rev-vdW-DF2 run on adsorbed TaBr on the Al-terminated (110) surface of Al3Ta at a preadsorbed Al coverage of 6.5 atoms nm⁻², simulation cell of 1.4 nm² in the surface plane finished: shortest interfacial Ta–Al bond, adsorbate Ta to surface Al = 2.70 Å, shortest bond from adsorbate Ta to surface Ta = 2.73 Å, intramolecular Ta–Br bond length of the adsorbed species = 2.47 Å